## orthorhombic Ti₂MnIn (space group Cmmm)
r²SCAN results
lattice parameter along the a axis: 4.352 Å
cell parameter along the b axis: 4.353 Å
lattice parameter c: 6.718 Å
crystal density: 6.928 g/cm3
average distance from each atom to its closest neighbor: 2.668 Å
mean In–neighbor distance (12 nearest neighbors): 2.987 Å

## tetragonal Sc₂C (space group I4₁/amd)
r²SCAN+D3(BJ)-ATM results
V/N: 17.2 Å^3/atom

## tetragonal Be₂TeO (space group P4̄m2)
rSCAN results
electronic density of states near the Fermi level (within about 0.4 eV): 0.112 states/eV per atom

## cubic K₂YO₆Br (space group Fm3̄m)
r²SCAN results
remark: doubtful
harmonic mean of the directional hole effective masses: 1.892 m_e

## trigonal CaSnF₆ (space group P312)
PBEsol results
calculated minimum direct band gap: 5.595 eV

## monoclinic BaWO₄ (space group P2₁/m)
r²SCAN results
E_form: -2.80 eV atom⁻¹
experiment: BaWO4 (I41/a): formation enthalpy -407.7 kcal/mol (298 K)

## W2Se3Te (space group P3m1), +3% biaxial strain in the (0001) plane, other dimensions held
evGW0@r²SCAN results
calculated band gap: 0.84 eV

## tetragonal LaY₂O₄I (space group P4/mmm)
PBEsol results
bulk modulus B0: 64 GPa